scalar-relativistic r2SCAN run on an isolated pair of neutral B atoms, lowest electronic state found finished: highest occupied orbital energy (0.05 Å apart) = -13.89 eV, highest occupied orbital energy (0.07 Å apart) = -13.56 eV, highest occupied orbital energy (0.1 Å apart) = -12.97 eV, highest occupied orbital energy (0.125 Å apart) = -12.56 eV, highest occupied orbital energy (0.15 Å apart) = -12.30 eV, highest occupied orbital energy (0.2 Å apart) = -12.08 eV